Calculated properties

compound  system  theory  remark  adsorption energy penalty vs. the clean surface (positive = weaker binding) [eV]
HCHO adsorbed on Ru(0001) precovered with 1.9 (Cp) per nm²  1.59 nm² cell  r2SCAN+rVV10//rev-vdW-DF2  the same calculation in rev-vdW-DF2 missed its lab check on clean surfaces; the clean surface's cell may differ in width  -0.11
Ni(CH2CHCH) adsorbed on Al/Ni-terminated NiAl(110) precovered with 6.4 Al(CH3) per nm²  0.94 nm² cell  r2SCAN+rVV10//rev-vdW-DF2  the same calculation in rev-vdW-DF2 missed its lab check on clean surfaces; the layer rearranges into a higher form than its reference, and a lower one may exist; an adsorbed state may be short-lived; it binds differently on the clean surface  0.34
hydrogen adatom on the (111) face of iridium with a pre-existing C5H5 adlayer of 1.2 rings per nm²  slab area 1.61 × 10⁻¹⁴ cm² per cell  optB88-vdW//rev-vdW-DF2  the same calculation in rev-vdW-DF2 missed its lab check on clean surfaces; the clean surface's cell may differ in width  0.02
(CH3)2NNH2 adsorbed on (111)-oriented rhodium after prior adsorption of 1.9 C₅H₅ groups per nm²  slab area 1.57 × 10⁻¹⁴ cm² per cell  optB88-vdW//rev-vdW-DF2  the same calculation in rev-vdW-DF2 missed its lab check on clean surfaces; the clean surface's cell may differ in width  0.37